Calculated properties

amorphous ZrO2 film on amorphous Al2O3, O atom (bonded to 3 Zr at 2.12 to 2.26 Å; 4.5 Å from the defect's centre; 3.6 Å into the amorphous ZrO2 from the other interface) at an O vacancy (charge +2; 4.1 Å into the amorphous ZrO2 from the interface) in a stack | DFT-HSE06 (remark: one small model of the interface; includes a wider rearrangement of the stack) | intrinsic-atomic-orbital (IAO) charge of O (ground state): -0.83 e
amorphous SiO2 film on amorphous InGaZnO4, O atom (bonded to 2 Si at 1.60 to 1.63 Å with an angle of 158°; 4.6 Å from the defect's centre; 1.3 Å into the amorphous SiO2 from the interface) at an O vacancy with added F (charge +1; 5.7 Å into the amorphous SiO2 from the interface) in a stack | DFT-HSE06 (remark: one small model of the interface) | intrinsic-atomic-orbital (IAO) charge of O (ground state): -0.92 e
amorphous Al2O3 film on amorphous InGa3Zn2O8, O atom (bonded to 1 H at 0.96 Å, 1 Ga at 1.85 Å and 1 Zn at 2.10 Å; bonded to the added H; 1.9 Å into the amorphous InGa3Zn2O8 from the interface) at a Ga vacancy with added H (charge -2; 1.6 Å into the amorphous InGa3Zn2O8 from the interface) in a stack | DFT-HSE06 (remark: one small model of the interface; includes a wider rearrangement of the stack; atoms move off their sites) | intrinsic-atomic-orbital (IAO) charge of O (ground state): -0.83 e
amorphous HfO2 film on amorphous InGa3Zn2O8, O atom (bonded to 1 Zn at 2.02 Å, 1 Ga at 2.13 Å and 2 In at 2.14 to 2.25 Å; 5.0 Å from the defect's centre; 2.4 Å into the amorphous InGa3Zn2O8 from the interface) at an O vacancy (charge 0; 2.0 Å into the amorphous HfO2 from the interface) in a stack | DFT-HSE06 (remark: one small model of the interface; this charge may be bound only by the small cell) | intrinsic-atomic-orbital (IAO) charge of O (ground state): -0.94 e